Simulation summary

Task: estimate the r²SCAN result for Zn3Te2Se (Cc, no. 9).
Answer: net magnetization 0.0 μB per atom

Task: estimate the HSE06 result for Y2TeS2 (Immm, no. 71).
Answer: computed direct gap Eg^dir 2.90 eV